Computed values

Crystal; Method; Internuclear separation of the reacting Sn–Cl bond in the first reactant [angstrom]; Mayer bond order (MBO) of the reactive Sn–Cl bond in the first reactant; Sn Hirshfeld charge (first reactant) [e]; Second reactant's reacting H–Si bond length [angstrom]; Mayer bond order of the reacting H-Si bond in the second reactant
the gas-phase silylation SnCl2 + SiHCl3 → Sn(SiCl3)Cl + HCl; ωB97X-D3(BJ); 2.35; 1.01; 0.49; 1.47; 0.94